First-principles data

TaC in P-62m was studied in PET-OMat-S (machine-learned potential) (remark: without LO-TO splitting), where its highest Γ-point phonon frequency equals 763 cm-1. MgSc2ZrO6 in R3 was studied in SevenNet-0 (machine-learned potential) (remark: without LO-TO splitting), where its highest Γ-point phonon frequency equals 635 cm-1. Within HSE06, intermetallic SrPd2Al3 in P6/mmm, hexagonal (remark: without LO-TO splitting) is found to have a highest Γ-point phonon frequency of 363 cm-1. Si4As7N in R3, rhombohedral was studied in PBEsol (remark: without LO-TO splitting), where its highest Γ-point phonon frequency equals 491 cm-1.